According to r2SCAN meta-GGA, ZnZrN2 (#186) has a D_calc of 6.24 g/cm3, an energy relative to the most stable decomposition products of -54 meV per atom and a cohesion energy of 5.31 eV atom⁻¹.
At the r2SCAN+rVV10 level, Fr4HgSb2 (#166) shows a D_calc of 5.72 g/cm3 and an energy relative to the most stable decomposition products of -59 meV per atom.
In experiments on SrC2 (tetragonal, I4/mmm), the density is 3.2 g/cm³. According to r2SCAN meta-GGA, strontium dicarbide (#12) has a D_calc of 3.23 g/cm3 and a cohesion energy of 5.81 eV atom⁻¹.
According to r2SCAN+rVV10, NaHg4SbTe3 (#146) has a D_calc of 7.70 g/cm3, an energy relative to the most stable decomposition products of 25 meV per atom and a cohesion energy of 1.85 eV atom⁻¹.
According to r2SCAN meta-GGA, Ca3NiSi6 (#166) has a D_calc of 2.76 g/cm3 and a DOS(E_F) of 0.181 per eV per atom.
According to r2SCAN meta-GGA, Ti4Cr2AlSn (#122) has a D_calc of 5.51 g/cm3, an energy relative to the most stable decomposition products of 11 meV per atom, a cohesion energy of 4.35 eV atom⁻¹ and a DOS(E_F) of 0.46 per eV per atom.
According to r2SCAN meta-GGA, Ca2SnPF3 (#164) has a D_calc of 3.85 g/cm3, an energy relative to the most stable decomposition products of 12 meV per atom, a cohesion energy of 4.85 eV atom⁻¹ and a DOS(E_F) of 0.03 per eV per atom.
At the r2SCAN meta-GGA level, bilayer calcium ruthenate (#36) shows a D_calc of 4.97 g/cm3, an energy relative to the most stable decomposition products of 8 meV per atom, a cohesion energy of 5.49 eV atom⁻¹ and a DOS(E_F) of 0.30 per eV per atom.
Experimentally, PdS2 (Pbca) has a density of 4.75 g/cm³. According to r2SCAN+rVV10, palladium disulfide (#10) (spin polarization neglected) has a D_calc of 4.69 g/cm3 and a cohesion energy of 3.79 eV atom⁻¹.
According to r2SCAN+rVV10, InTaF8 (#165) has a D_calc of 5.62 g/cm3, an energy relative to the most stable decomposition products of 2 meV per atom and a cohesion energy of 5.03 eV atom⁻¹.
According to r2SCAN+rVV10, Mg2Be2ON2 (#166) has a D_calc of 3.27 g/cm3, an energy relative to the most stable decomposition products of 3 meV per atom and a cohesion energy of 5.17 eV atom⁻¹.
According to r2SCAN meta-GGA, MgCrN2 (#33) has a D_calc of 3.72 g/cm3, a cohesion energy of 4.51 eV atom⁻¹ and a DOS(E_F) of 0.106 per eV per atom.
According to r2SCAN+U, ZrV2O5 (#14) has a D_calc of 5.25 g/cm3 and an energy relative to the most stable decomposition products of 46 meV per atom.
According to HSE06 hybrid DFT, SrMn3HfN5 (#63) has a D_calc of 6.66 g/cm3.
According to r2SCAN+rVV10, NaSr6BiPo6Te2 (#225) has a D_calc of 6.19 g/cm3, an energy relative to the most stable decomposition products of 19 meV per atom and a cohesion energy of 3.67 eV atom⁻¹.
At the r2SCAN meta-GGA level, Lu6CdSnO12 (#146) shows a D_calc of 9.15 g/cm3, an energy relative to the most stable decomposition products of 45 meV per atom and a cohesion energy of 6.48 eV atom⁻¹.